compound & system & method & remark & initial-state Ga 1s core-level binding energy shift relative to the Ga average in the defect-free film [eV] & initial-state contribution to the Ga 1s binding energy shift, referenced to the same atom with no defect present [eV] \\
\hline
a-InGaZnO$_4$ (cooling rate 3 K/ps) & Ga atom (bonded to 5 O; to 4 O without the defect; 3.60 Å from the defect) at an O vacancy holding one H (charge +1; as H on metal; the missing O was bonded to 2 In and 1 Zn; nearest metals Zn at 2.1 Å, In at 2.1 Å, In at 2.1 Å, Ga at 3.0 Å and Zn at 3.5 Å) & r2SCAN meta-GGA & not checked against measurements; a learned potential made the glass; without the cell's charged background, about 0.2 eV higher per unit of positive charge; with the core hole its sign may differ & -0.11 & 0.04 \\
non-crystalline In–Ga–Zn oxide with [In]:[Ga]:[Zn] = 1:4:1 & Ga atom (bonded to 6 O; 2.80 Å from the defect) at interstitial H (charge -1; as a hydroxyl; nearest metals Ga at 2.4 Å, Ga at 2.4 Å, Ga at 2.4 Å, Ga at 2.5 Å and Ga at 2.8 Å) & r2SCAN meta-GGA & not checked against measurements; a learned potential made the glass; it may ionize in a larger cell; metals trap two of the electrons, and in HSE06 such forms are almost never as stable as charge +1; without the cell's charged background, about 0.2 eV higher per unit of positive charge; with the core hole its sign may differ & -0.09 & -0.21 \\
non-crystalline In–Ga–Zn oxide with [In]:[Ga]:[Zn] = 1:3:6 & Ga atom (bonded to 4 O; 3.19 Å from the defect) at an O vacancy holding one H (charge -1; as H on metal; the missing O was bonded to 1 In, 2 Ga and 1 Zn; nearest metals Ga at 1.7 Å, Ga at 1.7 Å, Zn at 1.9 Å, In at 2.6 Å and Ga at 3.2 Å) & r2SCAN meta-GGA & not checked against measurements; a learned potential made the glass; metals trap two of the electrons, and in HSE06 such forms are almost never as stable as charge +1; without the cell's charged background, about 0.2 eV higher per unit of positive charge; with the core hole its sign may differ & 0.15 & -0.06 \\
non-crystalline In–Ga–Zn oxide with [In]:[Ga]:[Zn] = 4:1:1 & Ga atom (with a share of the trapped electrons; neighbours O at 1.84, 1.89 and 1.97 Å; nearest metal In at 2.71 Å; 2.24 Å from the defect) at an O vacancy holding one H (charge -1; as H on metal; the missing O was bonded to 2 In and 2 Ga; nearest metals Ga at 1.8 Å, Ga at 2.2 Å, In at 2.3 Å, In at 2.3 Å and Ga at 3.4 Å) & r2SCAN meta-GGA & not checked against measurements; a learned potential made the glass; the structure isn't a minimum in HSE06; it may ionize in a larger cell; metals trap two of the electrons, and in HSE06 such forms are almost never as stable as charge +1; without the cell's charged background, about 0.2 eV higher per unit of positive charge; with the core hole its sign may differ & 0.58 & 0.34 \\
non-crystalline In–Ga–Zn oxide with [In]:[Ga]:[Zn] = 2:1:1 & Ga atom (bonded to 5 O; to 4 O without the defect; 2.38 Å from the defect) at interstitial H (charge -1; as a hydroxyl; nearest metals Ga at 2.4 Å, In at 2.7 Å, In at 2.9 Å, Zn at 2.9 Å and In at 3.1 Å) & r2SCAN meta-GGA & not checked against measurements; a learned potential made the glass; the structure isn't a minimum in HSE06; it may ionize in a larger cell; metals trap two of the electrons, and in HSE06 such forms are almost never as stable as charge +1; includes a lasting rearrangement of the glass; without the cell's charged background, about 0.2 eV higher per unit of positive charge; with the core hole its sign may differ & -0.09 & 0.07 \\
non-crystalline In–Ga–Zn oxide with [In]:[Ga]:[Zn] = 1:3:2 & Ga atom (bonded to 4 O; 3.71 Å from the defect) at an O vacancy holding two H (charge +2; as one H on metal and a hydroxyl; the missing O was bonded to 2 In and 1 Ga; nearest metals Ga at 1.9 Å, In at 2.1 Å, In at 2.2 Å, Ga at 3.2 Å and Ga at 3.2 Å) & r2SCAN meta-GGA & not checked against measurements; a learned potential made the glass; without the cell's charged background, about 0.2 eV higher per unit of positive charge; with the core hole its sign may differ & 0.19 & 0.27 \\
amorphous In-Ga-O with In:Ga = 1:2 & Ga atom (bonded to 4 O; 2.19 Å from the defect) at an O vacancy (charge +2; the missing O was bonded to 1 In and 2 Ga; nearest metals Ga at 1.8 Å, Ga at 2.2 Å, In at 2.7 Å, Ga at 3.5 Å and Ga at 3.5 Å) & r2SCAN meta-GGA & not checked against measurements; a learned potential made the glass; includes a lasting rearrangement of the glass; without the cell's charged background, about 0.2 eV higher per unit of positive charge; with the core hole its sign may differ & 0.50 & 0.46 \\
non-crystalline In–Ga–Zn oxide with [In]:[Ga]:[Zn] = 5:1:3 & Ga atom (bonded to 4 O; 3.51 Å from the defect) at interstitial H (charge -1; as H on metal; nearest metals Zn at 1.7 Å, Ga at 1.7 Å, Zn at 2.8 Å, Zn at 2.9 Å and Ga at 3.1 Å) & r2SCAN meta-GGA & not checked against measurements; a learned potential made the glass; usually not the lowest form at this charge; includes a lasting rearrangement of the glass; without the cell's charged background, about 0.2 eV higher per unit of positive charge; with the core hole its sign may differ & -0.10 & -0.06 \\